DFT results

- sublimation 1/2 Ti2(C7H12N3)4(NtBu)2(s) → TiC18H33N7(g) (C7H12N3 has SMILES C1CN=C2[N-]CCCN2C1), molecular crystal, space group 61 (Pbca), unit cell of 4 formula units: PBE0-D4//rev-vdW-DF2 (remark: the same calculation in rev-vdW-DF2 missed its lab check on differences between like compounds) ΔE_sub (static, no vibrations) 177.7 kJ mol⁻¹, ΔH_sub(298 K) estimated as ΔE_static − 2RT 172.7 kJ mol⁻¹
- solid C2H9B3Cl2N4 (SMILES CN(C)B1NB(Cl)NB(Cl)N1), molecular solid, space group: P-1, formula units per primitive cell: 4: r2SCAN+rVV10//rev-vdW-DF2 (remark: the same calculation in rev-vdW-DF2 missed its lab check on differences between like compounds) ΔE_sub (static, no vibrations) 102.8 kJ mol⁻¹, molar enthalpy of sublimation at T = 298 K 97.3 kJ mol⁻¹